## monoclinic ZrO2, fluorine-on-oxygen substitution complexed with the zirconium vacancy (F_O–V_Zr), charge -3, on the O site with 3 Zr at 2.05 to 2.16 Å, atom: Zr with 6 O at 2.06 to 2.25 Å and 1 F at 2.18 Å, 2.2 Å from the defect
r2SCAN meta-GGA results
ground-state q_Bader(Zr): 2.66 e
Zr Bader charge variation ΔQ with respect to the perfect lattice: 0.00 e